Simulation summary

Formula & Space group & Method & Remark & Mixing energy relative to Mo$_{2}$CrN$_{3}$ and Mo$_{2}$AlN$_{3}$ in the R32 structure [meV per atom] \\
\hline
AlCrMo$_{4}$N$_{6}$ & R3 & PET-OMat-S (machine-learned potential) & doubtful: the cell and its end members may not have kept one structure & -0.712 \\